Q: What does HSE give for interstitial O near the interface of amorphous HfO2 on amorphous Al2O3 (1.5 Å into the amorphous Al2O3 from interface 1, bonded to 2 O at charge +2, bonded to 2 Al + 1 Hf at charge -2) (remark: one site in one model; a metastable level; not converged with the cell's size; this method missed its lab check)?
A: The -1/-2 CTL referenced to the VBM of amorphous Al2O3 is 1.35 eV and the trap level (-1/-2) below E_C of a-Al2O3 is 4.09 eV.

Task: estimate the HSE result for interstitial O near the a-Al2O3/a-InGa3Zn2O8 interface (3.6 Å into the amorphous Al2O3 from interface 1, bonded to 1 Al + 1 O at charge +1, bonded to 4 Al at charge -2) (remark: one site in one model; a metastable level; this method missed its lab check).
Answer: -1/-2 CTL referenced to the VBM of amorphous Al2O3 1.73 eV and trap level (-1/-2) below E_C of a-Al2O3 3.70 eV

Q: What does HSE give for oxygen vacancy (V_O) close to the interface between amorphous Al2O3 and amorphous SiO2 (2.6 Å into the amorphous Al2O3 from interface 1) (remark: one site in one model; this method missed its lab check)?
A: The +1/0 CTL referenced to the VBM of amorphous Al2O3 is 3.88 eV.

Task: estimate the HSE result for an O monovacancy near the interface of Al2O3-capped, In-terminated InP(001) (3.3 Å into the amorphous Al2O3 from interface 2, the lower cation-terminated (001) face of InP against Al2O3, at a site bonded to 3 Al) (remark: one site in one model; one charge is only metastable; a nearby site is lower; a lower state of another sort isn't counted; includes a wider rearrangement of the stack; a lower structure may be missing; this method missed its lab check).
Answer: +2/0 CTL referenced to the VBM of amorphous Al2O3 3.01 eV and trap level (+2/0) below E_C of a-Al2O3 2.42 eV